Ti5Si3 [P63/mcm], dissolved Os, rich limits set by the pure elements or spontaneous vacancies, ignoring other compounds by optB86b-vdW on r²SCAN geometries (remark: not checked against measurements; a lower, disordered structure isn't counted; this route is in doubt) -> equilibrium interstitial diffusion activation energy Q in the Ti-rich limit, measured from its lowest-energy site 2.04 eV, equilibrium interstitial diffusion activation energy Q in the Si-rich limit, measured from its lowest-energy site 2.71 eV